When GeSiTi (C2/c) (uniaxially strained by +1% along [100]) is calculated with PET-OMAD-S (machine-learned potential), the strain energy Es is 1.104 meV atom⁻¹ and the uniaxial stress (+ tensile, − compressive) is 2.390 GPa.